| Formula | Space group | expt. | Functional | Compression modulus [GPa] |
|---|---|---|---|---|
| Au | - | bulk modulus 180 GPa (fcc) | PBE | 139 |
| hexagonal BaAl2P2 | #194 | - | MACE-MPA-0 (machine-learned potential) | 67 |
| hexagonal TaWS4 | #187 | - | PBE+D3(BJ) | 63 |
| Sc6VTe2 | P-62m | - | PET-MAD-S 1.6 (machine-learned potential) | 59 |
| monoclinic ordered Sc0.5In0.125Al0.25Ga0.125N | #10 | - | PET-OMAD-S (machine-learned potential) | 201 |
| MgCdGe2P4 | I-4 | - | PBEsol+D3 | 75 |
| monoclinic BiSb3S4Br4 | #6 | - | PET-OMat-S+D3(BJ) (machine-learned potential) | 24 |
| PtAu | P4/mmm | - | EAM (force field) | 216 |
| SnGeTe2 | P4/mmm | - | PET-MAD-S 1.6 (machine-learned potential) | 41 |
| Pt | - | bulk modulus 276.4 GPa (300 K, Vinet fit, shock compression) | EAM (force field) | 281 |
| rhombohedral ordered PbTe0.25Se0.75 | #160 | - | PET-MAD-S 1.6 (machine-learned potential) | 21 |
| monoclinic SbNbS4 | #10 | - | PBE+D3(BJ) | 39 |
| rhombohedral NiSnSb2 | #160 | - | SevenNet-0 (machine-learned potential) | 50 |
| monoclinic ordered W0.5Mo0.5STe | #8 | - | PET-OMAD-S+D3(BJ) (machine-learned potential) | 67 |
| Ba2TiNbO6 | P4/mmm | - | MACE-MPA-0 (machine-learned potential) | 156 |
| rhombohedral ordered BePbAs0.5P1.5 | #160 | - | PET-OMAD-S (machine-learned potential) | 64 |